Simulation summary

According to r²SCAN, Al1 Co1 [Pm3̄m, cubic] (stretched along [111] with all other stress components relaxed to a constant 4 GPa hydrostatic pressure, stress and strain in excess of their hydrostatic values) (remark: run without spin, though a magnetic state lies lower at the highest stress) has an interatomic distance of the most elongated Co-Al neighbor pair at 27.5% strain in tension of 3.094 Å, an interatomic distance of the most elongated Co-Al neighbor pair at 30% strain in tension of 3.154 Å and an interatomic distance of the most elongated Co-Al neighbor pair at 32.5% strain in tension of 3.215 Å. According to LC-ωPBE-D3(BJ)/SMD//B3LYP-D4, the aqueous oxidation of the Ge-Si bond of GeH(OH)2-SiH3 (a cluster model of SiGe) by H2O2 with F⁻ (3 further explicit waters, etchant at 1 mol/L, its parts already together, multistep oxidation) (remark: this method missed its lab check; the change with temperature is unreliable; ωB97M-V's barriers for Ge and SiGe are far above those from measured etch rates) has a log10 of the pseudo-first-order Eyring rate constant per bond in s⁻¹ at 80 °C and 1 mol/L preassociated etchant of -3.0.